{"formula": "LiBiTi2O6", "sg": "P4mm", "xc": "PBE0", "calculated lowest direct bandgap [eV]": 5.304}
{"formula": "2H-molybdenum(IV) telluride", "case": "uniaxially strained by -0.5% along [11-20]", "xc": "r2SCAN+rVV10", "average transverse strain [%]": 0.106}
{"formula": "BaSr2BPO3", "sg": "No. 186", "xc": "HSE06", "calculated electronic band gap [eV]": 3.1}
{"formula": "diamond (carbon)", "case": "+2.4% [111] uniaxial strain, lateral dimensions fixed", "xc": "PBEsol", "remark": "without LO-TO splitting", "top zone-centre optical mode [cm-1]": 1297, "observed": "unstrained C (diamond, Fd-3m): highest zone-centre phonon = 1332 cm⁻¹ (single crystal, T2g, Raman)"}
{"formula": "CaSc2ZrO6", "sg": "No. 148", "xc": "MS1", "calculated lowest direct bandgap [eV]": 4.932}
{"formula": "Ti3InN", "sg": "No. 221", "xc": "HSE06", "remark": "without LO-TO splitting", "top zone-centre optical mode [cm-1]": 586}
{"formula": "Ba2OsBiO6", "sg": "No. 148", "case": "uniaxially strained by -0.75% along [1-100]", "xc": "SOGGA", "remark": "not the ground state", "magnetic moment per atom [μB/atom]": 0.3}
{"formula": "HfMn3P2", "sg": "No. 107", "case": "cell parameters taken from HfTi3P2", "xc": "PBEsol", "magnetic moment per atom [μB/atom]": 1.2}
{"formula": "Hf3VN4", "sg": "No. 25", "xc": "HSE06", "electronic DOS in a window of about ±0.2 eV centered on the Fermi energy [states/eV per atom]": 0.343}
{"formula": "Ca2PdCuP2", "sg": "No. 187", "xc": "HSE06", "lowest Γ-point phonon frequency excluding acoustic modes (imaginary reported as negative) [cm-1]": 84.72}
{"formula": "CaGa3Ge", "sg": "No. 8", "xc": "PBEsol", "lattice parameter a [angstrom]": 6.319, "unit-cell parameter b [angstrom]": 5.750, "lattice parameter c [angstrom]": 5.894, "crystal density [g/cm³]": 5.263, "mean nearest-neighbour (NN) spacing [angstrom]": 2.648, "conventional-cell β [°]": 108.4}
{"formula": "La3SnO", "sg": "No. 221", "case": "+1.6% (001) biaxial strain", "xc": "LDA", "lowest Γ-point phonon frequency excluding acoustic modes (imaginary reported as negative) [cm-1]": 89.10}
{"formula": "MnCoNiZn", "sg": "No. 216", "xc": "LDA+SOC", "electronic DOS in a window of about ±0.2 eV centered on the Fermi energy [states/eV per atom]": 0.571, "max. atomic spin moment ms [μ_B]": 2.780, "maximum magnitude of the site-projected orbital moment [μ_B]": 0.023}
{"formula": "HfIn3N4", "sg": "Pm-3m", "case": "+0.8% biaxial strain in the (110) plane", "xc": "GFN1-xTB (tight binding)", "remark": "without LO-TO splitting", "top zone-centre optical mode [cm-1]": 311}
{"formula": "MgTiPdIn", "sg": "No. 99", "xc": "AM05", "cell volume per atom [Å^3/atom]": 18}
{"formula": "ordered PbSe0.8Te0.2", "sg": "No. 166", "case": "+1% (0001) biaxial strain", "xc": "PBEsol", "strain energy per atom [meV per atom]": 1.276, "mean in-plane stress σ∥ (positive = tensile) [GPa]": 0.692}